gas-phase dissociative electron attachment e⁻ + GaMe(Me-amd) → GaMe + Me-amd⁻, Me-amd: N,N'-dimethylacetamidinato
functional: r²SCAN-D4//ωB97X-D3(BJ)
remark: not checked against measurements
reaction threshold energy from thermochemistry at 0 K: 0.78 eV